First-principles data

[LDA] magnesium zirconium titanium oxide (MgZrTiO5) (Cm), neutral titanium antisite on the zirconium site (site 1 of 2), 48 atoms per supercell: calculated largest gap near EF = 2.926 eV, calculated gap between the highest occupied and lowest unoccupied levels = 2.926 eV
[LDA] Mg3Sc4Al intermetallic (P4/mmm), (110) slab, slab thickness = 9.9 Å: work function Φ = 3.41 eV
[PBEsol] Hf6MnAsP (P-6): theoretical density = 12.69 g/cm³, average distance from each atom to its closest neighbor = 2.661 Å, unit-cell edge length a = 7.303 Å, length of lattice vector c = 3.490 Å, mean As–neighbor distance (9 nearest neighbors) = 2.841 Å, mean P–neighbor distance (9 nearest neighbors) = 2.769 Å
[WC] CdHg2SeO6 (P-1), (100) slab, slab thickness = 11.9 Å: calculated direct band gap = 1.371 eV
[BLYP] SrPdIn2Ga2 (Cmc21) (remark: doubtful: it includes the strain energy of another functional's geometry): ΔHf = -0.37 eV atom⁻¹
[SOGGA] BaSrPd2Ga2 (P-3m1), Si substituting for Ga, 1 in 8: DOS within ~0.4 eV of EF = 0.735 states/eV per atom
[LAK] MgLa2Sn8 (P4/mmm): DOS within ~0.4 eV of EF = 0.497 states/eV per atom
[HSE06] Ti2TaNbC3 (R3m), neutral Ti-on-Ta antisite, 28-atom cell, from the pure elements (remark: doubtful: it includes the strain energy of another functional's geometry): energy of formation = -0.44 eV
[HSE06] chalcopyrite CuAlSe2 (I-42d), manganese-for-aluminum substitution, substituted fraction x = 1/8: calculated largest gap near EF = 1.901 eV, calculated gap between the highest occupied and lowest unoccupied levels = 0.000 eV, total spin moment per cell = 4 μ_B, maximum site-projected spin moment = 4.417 μ_B [measured: undoped CuAlSe2 (chalcopyrite, I-42d): band gap 2.67 eV (298 K)]
[r2SCAN] Sc4BiTe2S (Pmmm): ΔHf = -1.31 eV atom⁻¹
[r2SCAN] La4PdAg3 intermetallic (Pmm2), neutral lanthanum monovacancy (next to 6 Ag and 1 Pd), 32 atoms per supercell: DOS within ~0.4 eV of EF = 0.910 states/eV per atom
[r2SCAN] FeAu3Al2 intermetallic (P4/mmm): magnetization M = 0.51 μB per atom
[MACE-MPA-0+D3(BJ) (machine-learned potential)] InSb5Se4Te5 (Cm), isolated sheet, layer count 2: cleavage energy Ecl = 0.42 J m⁻²
[PBEsol] lanthanum cobalt copper carbide (La2CoCuC) (P4/mmm), neutral cobalt interstitial, 30 atoms per supercell: largest displacement of a host atom = 0.566 Å
[HSEsol] L12 TaRh3 (Pm-3m): DOS within ~0.4 eV of EF = 0.376 states/eV per atom
[r2SCAN+SOC] MgSc5Ir4 (P4/mmm) (remark: doubtful: it includes the strain energy of another functional's geometry): ΔHf = -0.93 eV atom⁻¹